{"compound": "baddeleyite-type hafnium dioxide", "system": "Hf-site Y next to O-site N, charge +3, spin 1/2, on the O site with 3 Hf at a mean 2.08 Å, about C1 symmetry, nucleus: Hf with 7 O at 2.02 to 2.26 Å and 1 N at 2.58 Å, 2.58 Å from the atom with the most spin", "method": "HSE", "net spin on the atom (in its Voronoi cell) [electrons]": 0.001, "net d spin on the atom (in its PAW sphere) [electrons]": -0.001}
{"compound": "4H-SiC", "space_group": "P63mc", "system": "Cl on C's site next to Mg on Si's site, 4H polytype, charge 0, spin 1/2, on the hexagonal site of C and the quasi-cubic site of Si, about C1 symmetry, nucleus: Cl with 3 Si at 2.21 to 2.47 Å and 1 Mg at 2.32 Å, part of the defect, 2.47 Å from the atom with the most spin", "method": "PBEsol on HSE06 geometries", "net spin on the atom (in its Voronoi cell) [electrons]": 0.021}
{"compound": "diamond cubic Si", "space_group": "Fd-3m", "system": "Pt on Si's site next to S on Si's site, charge +1, spin 1/2, about C1 symmetry, nucleus: Si with 4 Si at 2.35 to 2.37 Å, 3.86 Å from the atom with the most spin, mean of 2 alike", "method": "HSE", "net spin on the atom (in its Voronoi cell) [electrons]": 0.043, "net s spin on the atom (in its PAW sphere) [electrons]": 0.004, "net p spin on the atom (in its PAW sphere) [electrons]": 0.013, "net d spin on the atom (in its PAW sphere) [electrons]": 0.002}